First-principles data

- Ge2OS (space group P-4m2): LDA heat of formation -0.37 eV/atom
- KLaZrTiO6 (space group P2/m): PBE heat of formation -3.10 eV/atom
- Co-Au-In compound CoAu2In3 (space group P3m1): PBEsol heat of formation 0.16 eV/atom
- WTaSe2Te2 (space group P3m1): r2SCAN (remark: doubtful: it includes the strain energy of another functional's geometry) heat of formation -0.48 eV/atom